compound & space group & system & method & result & measured \\
\hline
SnW$_3$S$_4$Se$_4$ & Pm & As$_{S}$ (site 1 of 4), 1/8 substitution & rVV10 & substitution energy 1.80 eV & - \\
c-In$_2$O$_3$ & - & Ge$_{In}$ (site 1 of 2), 1/16 substitution & HSE06 & theoretical widest gap near the Fermi level 2.326 eV; theoretical gap between filled and empty levels 0.000 eV & In2O3 (Ia-3): optical gap = 3.75 eV (undoped) \\